| Crystal | System | Method | Remark | Result |
|---|---|---|---|---|
| dehydrated amorphous SiO2 with strained, exposed Si sites and 1.4 free OH/nm² | surface O atom (bonded to Si, and to Si of the adsorbate; 2.5 Å below the adsorbate-free surface's top heavy atom) beside reacted trisilylamine (split into H6NSi2 (on Si) and SiH3 (on O)), adsorbed at a surface density of 0.69 × 10¹⁴ per cm² | r2SCAN on r2SCAN+rVV10 geometries | one small patch, and a learned potential made the glass; the surface is metastable, as it has a lower form; other products may be lower | ground-state QTAIM charge of O -1.63 e; net Bader charge of the core-ionized oxygen atom, core-hole charge included -0.92 e |
| substitutional N at the O site in low-density amorphous InGaZnO4 (ρ = 5.24 g/cm³) | O site, d(O–Ga) = 1.84, 1.84 Å and d(O–Zn) = 2.04 Å in the pristine structure, EF = E_CBM, chemical potentials from ½N2 and ½O2 | HISS | a learned potential made the glass; not checked against measurements, and a related check on crystals missed; a single hole may be bound too weakly; one site in one model | E_f (q = 0) 4.49 eV |